Simulation summary

With r2SCAN+rVV10//rev-vdW-DF2, we obtain for Co(CO) adsorbed on (110)-oriented, Al/Co-terminated CoAl after predeposition of 13.2 Al atoms per nm² (slab cell with a surface area of 0.91 nm²) (remark: the same calculation in rev-vdW-DF2 missed its lab check on clean surfaces; the slab's lower magnetic state isn't used) a formation energy (against Co(s), CH4(g), H2O(g) and H2(g)) of -0.11 eV.